DFT results

| Compound | Symmetry | System | Theory | Energy relative to the unstrained cell [meV/atom] | Mean in-plane stress, positive in tension [GPa] |
|---|---|---|---|---|---|
| AgAuBr2Cl2 | P-1 | -3% biaxial strain in the (001) plane | r2SCAN+D3(BJ) | 3.280 | -0.724 |
| In2AlN3 | I-4m2 | +0.75% biaxial strain in the (001) plane | PET-OMat-S (machine-learned potential) | 0.831 | 1.272 |